* La3PtGa10 (space group Pmmm, no. 47): r2SCAN platinum electric field gradient (Vzz) -3.42 ×10²¹ V/m², (Vxx − Vyy)/Vzz at the Pt site 0.36
* La5IrSb2 (space group Pnma): r2SCAN+rVV10 iridium electric field gradient (Vzz) -9.99 ×10²¹ V/m², (Vxx − Vyy)/Vzz at the Ir site 0.94, Ir quadrupolar coupling constant CQ (absolute value) 197 MHz, Ir NQR frequency ν_NQR (highest line) 112 MHz
* Nb14RhPt (space group Cmmm): r2SCAN platinum electric field gradient (Vzz) 20.4 ×10²¹ V/m², (Vxx − Vyy)/Vzz at the Pt site 0.47
* Co2NiIr (space group I-4m2, no. 119): r2SCAN nickel electric field gradient (Vzz) 0.26 ×10²¹ V/m², Ni quadrupolar coupling constant CQ (absolute value) 1.00 MHz, Ni NQR frequency ν_NQR (highest line) 0.500 MHz, iridium electric field gradient (Vzz) -0.48 ×10²¹ V/m², (Vxx − Vyy)/Vzz at the Ir site 0.00
* MgZrPt2Zn2 (space group P-3m1, no. 164): r2SCAN platinum electric field gradient (Vzz) 28.9 ×10²¹ V/m², (Vxx − Vyy)/Vzz at the Pt site 0.00
* HgAlICl4 (space group C2/m, no. 12): r2SCAN+rVV10 mercury electric field gradient (Vzz) -25.8 ×10²¹ V/m², (Vxx − Vyy)/Vzz at the Hg site 0.58, Hg quadrupolar coupling constant CQ (absolute value) 241 MHz, Hg NQR frequency ν_NQR (highest line) 127 MHz
* Bi4AuTe7 (space group P-3m1, no. 164): r2SCAN+rVV10 gold electric field gradient (Vzz) 3.27 ×10²¹ V/m², (Vxx − Vyy)/Vzz at the Au site 0.00, Au quadrupolar coupling constant CQ (absolute value) 43.3 MHz, Au NQR frequency ν_NQR (highest line) 21.6 MHz
* Cu2AuZn5 (space group Fmmm): r2SCAN gold electric field gradient (Vzz) -2.55 ×10²¹ V/m², (Vxx − Vyy)/Vzz at the Au site 0.55
* SrPtSn2 (space group P21/m, no. 11): r2SCAN platinum electric field gradient (Vzz) -6.51 ×10²¹ V/m², (Vxx − Vyy)/Vzz at the Pt site 0.37
* BaAu2SnSb (space group I-4m2): r2SCAN+rVV10 gold electric field gradient (Vzz) -12.8 ×10²¹ V/m², (Vxx − Vyy)/Vzz at the Au site 0.26
* Ca8Pt3Au2 (space group Cmmm, no. 65): r2SCAN gold electric field gradient (Vzz) -6.80 ×10²¹ V/m², (Vxx − Vyy)/Vzz at the Au site 0.03, Au quadrupolar coupling constant CQ (absolute value) 90.0 MHz, Au NQR frequency ν_NQR (highest line) 45.0 MHz
* Sr2CoOsO6 (space group P-1, no. 2): r2SCAN+U osmium electric field gradient (Vzz) -21.4 ×10²¹ V/m², (Vxx − Vyy)/Vzz at the Os site 0.35, Os quadrupolar coupling constant CQ (absolute value) 445 MHz, Os NQR frequency ν_NQR (highest line) 227 MHz
* SmPtSi (space group I41md, no. 109): r2SCAN platinum electric field gradient (Vzz) 37.0 ×10²¹ V/m², (Vxx − Vyy)/Vzz at the Pt site 0.12
* La5Ir2In2 (space group Cmce, no. 64): r2SCAN iridium electric field gradient (Vzz) -37.0 ×10²¹ V/m², (Vxx − Vyy)/Vzz at the Ir site 0.54, Ir quadrupolar coupling constant CQ (absolute value) 730 MHz, Ir NQR frequency ν_NQR (highest line) 382 MHz
* Rb2Fe2I7 (space group Cm, no. 8): r2SCAN+U+rVV10 rubidium electric field gradient (Vzz) 1.91 ×10²¹ V/m², (Vxx − Vyy)/Vzz at the Rb site 0.75
* LaIrSiN (space group P4/nmm): r2SCAN iridium electric field gradient (Vzz) 12.1 ×10²¹ V/m², (Vxx − Vyy)/Vzz at the Ir site 0.00